With PET-MAD-S 1.6 (machine-learned potential), we obtain for K2CaZrS4 (space group P2/m) a VRH shear modulus G of 30.92 GPa, an isotropic Young's modulus in the Voigt–Reuss–Hill (VRH) scheme of 76.08 GPa, a Poisson's ratio from the Hill-averaged bulk and shear moduli of 0.230, an aggregate compressional wave velocity VP of 5.589 km/s, an isotropic aggregate VS of 3.308 km/s and a Debye temperature from elastic constants of 374.0 K.

With PET-OMAD-S (machine-learned potential), we obtain for Hf4CN (space group #119) a VRH shear modulus G of 88.46 GPa, an isotropic Young's modulus in the Voigt–Reuss–Hill (VRH) scheme of 224.7 GPa, a C11 of 335.6 GPa, a C12 of 96.97 GPa, a C13 of 90.04 GPa and a C33 of 254.2 GPa.

With MACE-MPA-0 (machine-learned potential), we obtain for BaCa2Mg (space group #123) a VRH shear modulus G of 10.02 GPa, an isotropic Young's modulus in the Voigt–Reuss–Hill (VRH) scheme of 25.16 GPa, a C11 of 29.02 GPa, a C12 of 8.30 GPa, a C13 of 13.76 GPa and a C33 of 24.50 GPa.

Calculations on ordered In0.2Ga0.2Al0.6P (space group #44) with MACE-MPA-0+D3(BJ) (machine-learned potential) yield a VRH shear modulus G of 40.18 GPa, an isotropic Young's modulus in the Voigt–Reuss–Hill (VRH) scheme of 105.2 GPa, a Poisson's ratio from the Hill-averaged bulk and shear moduli of 0.309, a Vickers hardness predicted by an empirical model of 6.068 GPa, an aggregate compressional wave velocity VP of 6.659 km/s and an isotropic aggregate VS of 3.498 km/s.

With rigid-ion Morse (force field), we obtain for Sr6ZrO8 (space group #225) a VRH shear modulus G of 40.38 GPa, an isotropic Young's modulus in the Voigt–Reuss–Hill (VRH) scheme of 101.8 GPa, a C11 of 140.1 GPa, a C12 of 36.26 GPa, a C44 of 34.11 GPa and a Poisson's ratio from the Hill-averaged bulk and shear moduli of 0.261.

With PET-MAD-S 1.6 (machine-learned potential), we obtain for NaIr2 (space group #227) a VRH shear modulus G of 46.11 GPa, an isotropic Young's modulus in the Voigt–Reuss–Hill (VRH) scheme of 125.4 GPa, a C11 of 189.3 GPa, a C12 of 129.2 GPa, a C44 of 61.47 GPa and a Poisson's ratio from the Hill-averaged bulk and shear moduli of 0.360.

With MACE-MPA-0 (machine-learned potential), we obtain for MoSiB4 (space group #191) a VRH shear modulus G of 51.13 GPa, an isotropic Young's modulus in the Voigt–Reuss–Hill (VRH) scheme of 140.5 GPa, a C11 of 408.1 GPa, a C12 of 90.53 GPa, a C13 of 69.89 GPa and a C33 of 395.9 GPa.

With r²SCAN, we obtain for Pb3P4 (space group #215) a VRH shear modulus G of 20.58 GPa, an isotropic Young's modulus in the Voigt–Reuss–Hill (VRH) scheme of 51.64 GPa, a C11 of 54.14 GPa, a C12 of 25.59 GPa and a C44 of 26.29 GPa.

With MACE-MPA-0 (machine-learned potential), we obtain for Cr2MoRu (space group #166) a VRH shear modulus G of 80.62 GPa, an isotropic Young's modulus in the Voigt–Reuss–Hill (VRH) scheme of 217.2 GPa, a C11 of 335.0 GPa, a C12 of 187.8 GPa, a C44 of 85.66 GPa and a Γ-point frequency of the computational cell's topmost phonon branch of 224.1 1/cm.

Calculations on Sc6Ga2O (space group #225) with r²SCAN yield a VRH shear modulus G of 43.17 GPa, an isotropic Young's modulus in the Voigt–Reuss–Hill (VRH) scheme of 110.9 GPa, a C11 of 124.6 GPa, a C12 of 66.06 GPa, a C44 of 56.00 GPa and a Poisson's ratio from the Hill-averaged bulk and shear moduli of 0.284.

With PET-OMat-S (machine-learned potential), we obtain for Ti3ZnC (space group #194) a VRH shear modulus G of 64.01 GPa, an isotropic Young's modulus in the Voigt–Reuss–Hill (VRH) scheme of 161.9 GPa, a C11 of 234.0 GPa, a C12 of 60.97 GPa, a C13 of 72.69 GPa and a C33 of 163.1 GPa.

With MACE-MPA-0 (machine-learned potential), we obtain for Cu3AgCl4 (space group #121) a VRH shear modulus G of 6.84 GPa, an isotropic Young's modulus in the Voigt–Reuss–Hill (VRH) scheme of 19.34 GPa, a C11 of 46.06 GPa, a C12 of 34.97 GPa, a C13 of 33.94 GPa and a C33 of 42.07 GPa.

Calculations on Pb2Si3Ge3 (space group Cm) with LDA yield a VRH shear modulus G of 41.36 GPa, an isotropic Young's modulus in the Voigt–Reuss–Hill (VRH) scheme of 102.1 GPa, a Γ-point frequency of the computational cell's topmost phonon branch of 399.3 1/cm, a Poisson's ratio from the Hill-averaged bulk and shear moduli of 0.234, an aggregate compressional wave velocity VP of 4.402 km/s and an isotropic aggregate VS of 2.593 km/s.

Calculations on double perovskite Ba2ErBiO6 with MACE-MPA-0 (machine-learned potential) yield a VRH shear modulus G of 67.09 GPa, an isotropic Young's modulus in the Voigt–Reuss–Hill (VRH) scheme of 167.0 GPa, a C11 of 229.3 GPa, a C12 of 48.58 GPa, a C44 of 54.89 GPa and a Poisson's ratio from the Hill-averaged bulk and shear moduli of 0.244.

Calculations on In4BAs5 (space group #82) with MACE-MPA-0 (machine-learned potential) yield a VRH shear modulus G of 23.97 GPa, an isotropic Young's modulus in the Voigt–Reuss–Hill (VRH) scheme of 63.30 GPa, a C11 of 85.53 GPa, a C12 of 42.94 GPa, a C13 of 47.82 GPa and a C33 of 80.22 GPa.

With MACE-MPA-0 (machine-learned potential), we obtain for BaAg2GaS4 (space group #121) a VRH shear modulus G of 20.16 GPa, an isotropic Young's modulus in the Voigt–Reuss–Hill (VRH) scheme of 53.07 GPa, a C11 of 86.52 GPa, a C12 of 57.58 GPa, a C13 of 29.79 GPa and a C33 of 53.39 GPa.

With SevenNet-0 (machine-learned potential), we obtain for LaCa4Mg (space group #123) a VRH shear modulus G of 7.38 GPa, an isotropic Young's modulus in the Voigt–Reuss–Hill (VRH) scheme of 19.58 GPa, a C11 of 27.20 GPa, a C12 of 11.94 GPa, a C13 of 16.21 GPa and a C33 of 27.26 GPa.

Calculations on AgAuBr4 (space group #15) with rVV10 yield a VRH shear modulus G of 7.62 GPa, an isotropic Young's modulus in the Voigt–Reuss–Hill (VRH) scheme of 20.67 GPa, a Γ-point frequency of the computational cell's topmost phonon branch of 219.2 1/cm and a Poisson's ratio from the Hill-averaged bulk and shear moduli of 0.357.

With PET-OMat-S (machine-learned potential), we obtain for V2Ag2C (space group #166) a VRH shear modulus G of 51.81 GPa, an isotropic Young's modulus in the Voigt–Reuss–Hill (VRH) scheme of 135.7 GPa, a C11 of 212.8 GPa, a C12 of 65.18 GPa, a C13 of 83.01 GPa and a C33 of 181.0 GPa.

With MACE-MPA-0 (machine-learned potential), we obtain for Nb3CuN (space group #221) a VRH shear modulus G of 61.99 GPa, an isotropic Young's modulus in the Voigt–Reuss–Hill (VRH) scheme of 171.1 GPa, a C11 of 394.1 GPa, a C12 of 160.4 GPa, a C44 of 39.39 GPa and a Poisson's ratio from the Hill-averaged bulk and shear moduli of 0.380.

With MACE-MPA-0 (machine-learned potential), we obtain for pyrochlore Lu2Zr2O7 (space group Fd-3m) a VRH shear modulus G of 87.08 GPa, an isotropic Young's modulus in the Voigt–Reuss–Hill (VRH) scheme of 222.4 GPa, a C11 of 315.1 GPa, a C12 of 91.67 GPa, a C44 of 73.66 GPa and a Poisson's ratio from the Hill-averaged bulk and shear moduli of 0.277.

Calculations on Pd2CoAu (space group #123) with PET-OMat-S (machine-learned potential) yield a VRH shear modulus G of 53.02 GPa, an isotropic Young's modulus in the Voigt–Reuss–Hill (VRH) scheme of 142.9 GPa, a C11 of 244.2 GPa, a C12 of 97.45 GPa, a C13 of 133.1 GPa and a C33 of 196.2 GPa.

Calculations on ordered TiPtGe0.5Si0.5 (space group #160) with PET-OMat-S (machine-learned potential) yield a VRH shear modulus G of 62.95 GPa, an isotropic Young's modulus in the Voigt–Reuss–Hill (VRH) scheme of 166.7 GPa, a C11 of 254.1 GPa, a C12 of 117.1 GPa, a C13 of 103.2 GPa and a C33 of 266.8 GPa.

With PET-OMat-S (machine-learned potential), we obtain for Cd3SSeTe (space group #44) a VRH shear modulus G of 15.18 GPa, an isotropic Young's modulus in the Voigt–Reuss–Hill (VRH) scheme of 40.78 GPa, a Poisson's ratio from the Hill-averaged bulk and shear moduli of 0.343, an aggregate compressional wave velocity VP of 3.491 km/s, an isotropic aggregate VS of 1.707 km/s and a Debye temperature from elastic constants of 182.6 K.